| compound | space group | system | method | result |
|---|---|---|---|---|
| hexagonal LaCl3 | - | neutral vacancy on the La sublattice (V_La), 24-atom cell, La-rich | DFT-r2SCAN | formation enthalpy 14.2 eV |
| Rh3Si2 | P-3m1 | (0001) surface, 10.1 Å film | DFT-PBEsol | E_vac − E_F 4.6 eV |
| ZnMgO2(100) | Pmn21 | 5.0 Å film | PBE+D3 | electron affinity 3.6 eV |
| NbTiZr | P-6m2 | - | DFT-r2SCAN | lattice parameter along the a axis 4.827 Å; lattice constant c 2.865 Å; density 6.663 g/cm^3; mean distance to the closest neighbouring atom 2.813 Å; average distance from Ti to its 11 nearest neighbors 2.990 Å; average distance from Nb to its 11 nearest neighbors 3.085 Å |